Computed values

intermetallic CoNi₂Cu₃Al₆ in Cmmm, cadmium substitutional on aluminum (Cd_Al) (8-fold site), 16.7% Cd substitution / AM05 / near-Fermi-level density of states (DOS, window half-width ≈ 0.4 eV): 0.339 states/eV per atom / net spin magnetization integrated over the cell: 0.000 μB / largest on-site spin moment: 0.000 μB
2H-tungsten disulfide in P6₃/mmc, gadolinium substitutional on tungsten (Gd_W), substitution level 1/8 / r²SCAN+D3(BJ) / energy of substitution: 1.5 eV
barium bismuth sulfide (Ba₂Bi₂S₅) in C2/m, (100) surface plane, 11.8 Å thick film / MACE-MPA-0 (machine-learned potential) / specific surface energy: 0.2 J/m2
A15 W₃Si in Pm3̄n / DFT-PBEsol / near-Fermi-level density of states (DOS, window half-width ≈ 0.4 eV): 0.434 states/eV per atom / VRH shear modulus G: 149.7 GPa / Young's modulus (Voigt–Reuss–Hill average): 384.4 GPa / C11: 562.5 GPa / C12: 163.7 GPa / C44: 123.4 GPa